| Compound | Space group | Case | Theory | Remark | Result |
|---|---|---|---|---|---|
| sphalerite (zinc sulphide) | - | Al-Na pair (Al_Zn–Na_Zn), charge 0, Cs symmetry, local vibrational mode: the 2nd highest of 5 found about its light atoms, mainly a stretch of S-Al | r2SCAN | the defect has a further local mode, which wasn't calculated | isotope shift of the harmonic wavenumber (³⁴S in place of ³²S at an S 2.27 Å from the defect's Al) -3.8 cm-1 |
| orthorhombic HfO₂ (hafnia) | Pca2₁, No. 29 | Sc-Si pair (Sc_Hf–Si_Hf), charge -2, C1 symmetry, local vibrational mode: the only one, mainly a stretch of O-Si | r2SCAN | its lab check passed, but had no case like this; may lie within the host's longitudinal optical band | isotope shift of the harmonic wavenumber (³⁰Si in place of ²⁸Si at the defect's Si) -5.1 cm-1; isotope shift of the harmonic wavenumber (¹⁸O in place of ¹⁶O at an O 1.68 Å from the defect's Si) -27.6 cm-1 |
| w-aluminum nitride | - | Ga-N pair (Ga_Al–Nᵢ), charge -3, C1 but nearly Cs symmetry, local vibrational mode: the only one found about its light atoms, mainly a stretch of Al-N | r2SCAN | - | isotope shift of the harmonic wavenumber (¹⁵N in place of ¹⁴N at the defect's N) -7.4 cm-1 |
| zinc-blende GaAs | F-43m | C on As's site next to Sn on Ga's site, charge 0, C3v symmetry, local vibrational mode: the highest of 2, 2-fold degenerate | r2SCAN | - | isotope shift of the harmonic wavenumber (¹³C in place of ¹²C at the defect's C) -20.5 cm-1 |
| 4H-silicon carbide | P6₃mc, No. 186 | B-Mg pair (B_Si–Mg_Si), 4H polytype, charge -1, C1 symmetry, local vibrational mode: the 2nd highest of 3, in a phonon gap | r2SCAN | its lab check passed, but had no case like this; the ground state's spin is unsure | isotope shift of the harmonic wavenumber (¹⁰B in place of ¹¹B at the defect's B) 4.9 cm-1 |
| molybdenite (molybdenum disulphide) | P6₃/mmc, No. 194 | N-Se pair (N_S–Se_S), 2H polytype, at the measured lattice, charge 0, C1 symmetry, local vibrational mode: the highest of 4 | r2SCAN | - | isotope shift of the harmonic wavenumber (¹⁵N in place of ¹⁴N at the defect's N) -17.5 cm-1 |
| zinc-blende GaP | F-43m | Mg on Ga's site next to O on P's site, charge -1, Cs symmetry, local vibrational mode: the 3rd highest of 3, in a phonon gap | r2SCAN | its lab check passed, but had no case like this | isotope shift of the harmonic wavenumber (¹⁸O in place of ¹⁶O at the defect's O) -0.8 cm-1; isotope shift of the harmonic wavenumber (²⁶Mg in place of ²⁴Mg at the defect's Mg) -2.4 cm-1 |
| quartz-type germania | - | Al-Si pair (Al_Ge–Si_Ge), charge -1, C1 symmetry, local vibrational mode: the 6th highest of 11, in a phonon gap | r2SCAN | its lab check passed, but had no case like this; may lie within the host's longitudinal optical band | isotope shift of the harmonic wavenumber (³⁰Si in place of ²⁸Si at the defect's Si) -5.3 cm-1 |
| wurtzite GaN | P63mc | In on Ga's site next to interstitial F, charge -1, Cs symmetry, local vibrational mode: the 3rd highest of 7 found about its light atoms, mostly of atoms other than the defect's F | r2SCAN | further local modes may be missing | isotope shift of the harmonic wavenumber (¹⁵N in place of ¹⁴N at an N 2.32 Å from the defect's F) -20.3 cm-1 |
| cubic Sc2O3 | Ia-3 | N on O's site, charge +2, C1 symmetry, local vibrational mode: the only one, mainly a stretch of O-N | r2SCAN | its lab check passed, but had no case like this | isotope shift of the harmonic wavenumber (¹⁵N in place of ¹⁴N at the defect's N) -18.9 cm-1; isotope shift of the harmonic wavenumber (¹⁸O in place of ¹⁶O at an O 1.38 Å from the defect's N) -26.0 cm-1 |
| ZB indium phosphide | - | O-Si pair (O_P–Si_In), charge 0, Cs symmetry, local vibrational mode: the 2nd highest of 8, an asymmetric P-Si-P stretch | r2SCAN | - | isotope shift of the harmonic wavenumber (³⁰Si in place of ²⁸Si at the defect's Si) -9.2 cm-1 |
| HfSiO4 | I41/amd | Al on Si's site next to Ti on Hf's site, charge -1, Cs symmetry, local vibrational mode: the 2nd highest of 2, in a phonon gap | r2SCAN | its lab check passed, but had no case like this | isotope shift of the harmonic wavenumber (¹⁸O in place of ¹⁶O at an O 1.75 Å from the defect's Al) -23.3 cm-1 |